First-principles data

formula; space group; method; isochoric heat capacity C_V at T = 50 K [J/(mol K)]; isochoric heat capacity C_V at T = 100 K [J/(mol K)]; isochoric heat capacity C_V at T = 200 K [J/(mol K)]; isochoric heat capacity C_V at T = 298 K [J/(mol K)]; isochoric heat capacity C_V at T = 600 K [J/(mol K)]; isochoric heat capacity C_V at T = 1000 K [J/(mol K)]
Sc₆Al₂N; Fm3̄m; r2SCAN meta-GGA; 33.3; 109.8; 179.1; 200.7; 217.8; 222.3